First-principles data

RhTi2 [I4/mmm], Mn on the Ti site, 1 out of 18 by r2SCAN (remark: doubtful) => total spin magnetic moment of the cell 2.569 μ_B
AgK2Cs3Sb2 [R-3m], Cd on the Ag site, 1 out of 4 by HSE06 (remark: doubtful) => total spin magnetic moment of the cell 1 μ_B
RaMnTeO6 [P312], neutral Mn interstitial, 27-atom cell by HLE16 => total spin magnetic moment of the cell 16 μ_B, largest atomic spin magnetic moment 4.575 μ_B
Fe2NiTe2, Ga substituting for Fe in a sheet, 1 in 8 by PBEsol (remark: doubtful) => total spin magnetic moment of the cell 16.52 μ_B
Cd2Zn2Se3Te [Pm], neutral Te-on-Cd antisite (site 3 of 4), 32-atom cell by HSE06 (remark: doubtful) => total spin magnetic moment of the cell 0.500 μ_B, largest atomic spin magnetic moment 0.164 μ_B
WZ gallium arsenide, Pd on the Ga site, 1 out of 18 by r2SCAN (remark: doubtful) => total spin magnetic moment of the cell 1.074 μ_B
Pd3Co4Fe3 [P3m1], Cu on the Pd site (site 3 of 3), 11.1% Cu-doped by PBEsol (remark: doubtful: differences from other cells or methods may come from unequal k-meshes, smearings or other settings) => total spin magnetic moment of the cell 46.84 μ_B
nickel aluminate (NiAl2O4) [I41/amd], Sb on the Al site, 1 out of 8 by HSE06 => total spin magnetic moment of the cell 6.102 μ_B, largest atomic spin magnetic moment 1.430 μ_B
Sr2PbO4-type cadmium stannate, Cu on the Sn site, 1 out of 4 by PBEsol => total spin magnetic moment of the cell 0.999 μ_B, largest atomic spin magnetic moment 0.388 μ_B
zinc telluride (ZnTe) [F-43m], Si on the Te site, 1 out of 16 by r2SCAN+D3(BJ)-ATM (remark: doubtful: the moment doesn't fit the electron count, so bands are partly filled on this k-mesh) => total spin magnetic moment of the cell 0.889 μ_B, largest atomic spin magnetic moment 0.171 μ_B
Fe3Ge [Fm-3m], Si on the Ge site, 1 out of 8 by LDA (remark: doubtful) => total spin magnetic moment of the cell 41.28 μ_B
GaSc3O6 [R-3], Pb on the Sc site, 1 out of 12 by r2SCAN => total spin magnetic moment of the cell 1 μ_B, largest atomic spin magnetic moment 0.196 μ_B
NaAgF6 [R-3], Mg substituting for Na, 1 in 4 by LDA => total spin magnetic moment of the cell 1 μ_B, largest atomic spin magnetic moment 0.122 μ_B
AlIn5P4Sb2 [Pmm2], neutral antisite Sb on the In sublattice (next to 3 P and 1 Sb), calculated in a cell of 24 atoms by r2SCAN+D3(BJ) => total spin magnetic moment of the cell 0.000 μ_B, largest atomic spin magnetic moment 0.000 μ_B
Al7P4As3 [C2], Sn substituting for P (site 2 of 2), 1 in 8 by r2SCAN => total spin magnetic moment of the cell 0.999 μ_B, largest atomic spin magnetic moment 0.223 μ_B
VRbBr3 [P63/mmc], neutral Rb vacancy defect, calculated in a cell of 30 atoms by r2SCAN => total spin magnetic moment of the cell 17 μ_B, largest atomic spin magnetic moment 2.532 μ_B